{"compound": "ordered InAs0.2Sb0.8", "space_group": "R3m", "method": "HSE06", "density of states N(E) averaged over approximately E_F ± 0.2 eV [states/eV per atom]": 0.025}
{"compound": "AlTe", "space_group": "Fm-3m", "system": "[001] axis strained uniaxially by +1.5%", "method": "SCAN", "density of states N(E) averaged over approximately E_F ± 0.2 eV [states/eV per atom]": 0.421, "mean magnitude of the group velocity on the Fermi surface [10⁵ m/s]": 10.24, "E_strain [meV/atom]": 1.425, "axial stress under uniaxial loading (tensile positive) [GPa]": 1.367}
{"compound": "WNbS3Te", "space_group": "P3m1", "method": "rVV10", "density of states N(E) averaged over approximately E_F ± 0.2 eV [states/eV per atom]": 0.546, "G_VRH [GPa]": 27.98, "Young's modulus (Voigt–Reuss–Hill average) [GPa]": 71.66, "elastic tensor component C11 [GPa]": 170.3, "elastic tensor component C12 [GPa]": 46.05, "elastic tensor component C13 [GPa]": 13.58}
{"compound": "Nb4Ta3Mo2", "space_group": "P-3m1", "method": "HISS", "remark": "doubtful", "density of states N(E) averaged over approximately E_F ± 0.2 eV [states/eV per atom]": 0.860}